{"compound": "Zr3Ir3SiB2", "space_group": "P-62m", "method": "DFT-r2SCAN", "modulus of rigidity [GPa]": 132, "modulus of elasticity in tension [GPa]": 335}
{"compound": "zircon-type AsO4Y", "method": "DFT-HSE06", "smallest HSE06 direct gap between the first and second conduction bands near the band edge (up to 5 eV) [eV]": 1.95}
{"compound": "Au3Mn2", "space_group": "#213", "method": "DFT-r2SCAN", "mean surface energy of the equilibrium morphology [J/m2]": 1.13, "equilibrium morphology flatness": 1, "elongation of the crystal's equilibrium form": 1, "sphericity of the Wulff shape": 0.98, "formation energy of a 5 nm nanoparticle [eV/atom]": -0.024}
{"compound": "HfO40Sn4TcTi14", "space_group": "#2", "method": "DFT-r2SCAN", "modulus of rigidity [GPa]": 101, "modulus of elasticity in tension [GPa]": 259}